## Si hopping along O-Si⁴⁺-O at a Si(110)/SiO2 interface, model A (around 8: Si-O-Si 129° and 153°) at -0.1% strain
PET-MAD (a learned potential) results
formation energy relative to the atom in crystalline Si: 3.81 eV
energy change in the hop: -0.309 eV

## As for Si in plane 1 (site 1, with 1 Mo and 4 Si as neighbours) at a contact of amorphous Mo0.33Si0.67 on Si, sample 1
HSE06 with spin–orbit coupling results
segregation energy from the bulk: -0.523 eV
shift of the electron barrier: -0.0288 eV

## oxygen adlayer on a Mo(110) slab strained by +2%
HSE06 (our DFT code) results
O adsorption energy at 1/4 ML: -4.16 eV
O adsorption energy from 1/4 to 1/2 ML: -4.07 eV
O adsorption energy from 1/2 to 1 ML: -3.37 eV
change in work function at 1/4 ML: 0.07 eV

## Σ5(310) grain boundary in Mo with substitutional Cl at the loose site
PET-MAD (a learned potential) results
segregation energy per defect: -2.66 eV
boundary energy: -1.07 J/m²
excess volume: 1.06 Å

## oxygen on Ni(111) at -2.5% strain
PET-MAD (a learned potential) results
O adsorption energy at 1/4 ML: -3.45 eV
O adsorption energy from 1/4 to 1/2 ML: -2.31 eV
O adsorption energy from 1/2 to 1 ML: -0.381 eV
upright O vibration at 1/4 ML: 566 cm⁻¹

## Sb substituting for Si in plane 4 (site 6, 4 Si neighbors) at the a-Ti₀.₅₀Si₀.₅₀/Si interface, wide sample 6
a tunnelling model on r2SCAN (VASP, unrelaxed) results
log10 of the contact resistivity in Ω cm²: -9.41

## Cu Σ3(112) grain boundary
PET-MAD (a learned potential) results
boundary energy: 0.656 J/m²
excess volume: 0.118 Å

## Σ5(210) GB in Rh with interstitial O at site 1
LDA (VASP, on a learned potential's structure) results
segregation energy per defect: -1.59 eV
boundary energy: 0.0922 J/m²

## O₂ on the bare Ag(111) surface
BEEF-vdW (Quantum ESPRESSO, free layers: 2, k points: 12, layers: 4) results
O2 dissociation barrier: 1 eV
O2 dissociative adsorption energy: -0.303 eV
work function before O2 arrives: 4.64 eV

## Σ7(123) grain boundary in Mo with S at interstitial site 1, C at interstitial site 3 and substitutional S at the tight site
r²SCAN results
segregation energy per defect: -1.97 eV
excess volume: 1.62 Å
specific resistance: 1.621 fΩ m²

## As substituting for Si in plane 5 (site 1, 4 Si neighbors) at the a-Ti₀.₅₀Si₀.₅₀/Si interface, wide sample 1
a tunnelling model on r2SCAN (VASP, relaxed, k points: 3) results
log10 of the contact resistivity in Ω cm²: -9.50

## O hopping along Ge(for Si⁰)-Si²⁺-CH2(for O) at a Si(111)/SiO2 interface, model C (entry 45: Si-Si 2.42 Å, Si-O-Si 139°)
PET-MAD (a learned potential) results
energy change in the hop: 1.33 eV
migration barrier: 3.88 eV

## substitutional Se on Si site 5, coordinated by 6 Ti and 2 Si, on the film side of the interface between Si and amorphous Ti₀.₅₀Si₀.₅₀ (wide sample 4)
a tunnelling model on r2SCAN (VASP, relaxed) results
log10 of the contact resistivity in Ω cm²: -9.33

## As hopping along O-Si⁴⁺-O at a thick Si(001)/SiO2 interface, model F (around 27: Si-O-Si 159° and 179°) at +4.0% strain
PET-MAD (a learned potential) results
formation energy relative to the atom in crystalline Si: 3.96 eV
energy change in the hop: -1.25 eV

## a Σ3(111) grain boundary in Ir with O in hole 2
PET-MAD (a learned potential, grain ang: 18, relaxed ang: 12) results
segregation energy per defect: -1.57 eV
boundary energy: -3.88 J/m²
excess volume: 1.24 Å

## O2 on Ru(0001) at +2% strain, with oxygen at 3/4 ML
the mean of r2SCAN and BEEF-vdW results
O2 dissociation barrier: 0.065 eV
O2 dissociative adsorption energy: -3.35 eV
work function before O2 arrives: 6.50 eV